DFT results

We ran GGA-PBEsol on PtRu₃SiGe₃ (Pm) (remark: doubtful: it includes the strain energy of another functional's geometry) and found that its ΔE_f is -0.40 eV atom⁻¹. We ran GLLB-SC on Ca₂NF (calcium nitride fluoride) (P3̄m1) and found that its electron band mass is 0.45 m0. We ran GGA-PBE on BaCuGaP₂ (I4̄m2) ([100], [001] shear strain component = +3.38%) and found that its mean NN distance is 2.620 Å, its smallest first-neighbour distance of gallium is 2.422 Å and its longest Ga bond length in the first coordination shell is 2.499 Å. We ran PET-OMAD-S (machine-learned potential) on Hf₃Ti₄N₇ (C2/m) and found that its wavenumber of the lowest-lying optical phonon at the Brillouin zone centre (negative if imaginary) is 102.0 cm⁻¹.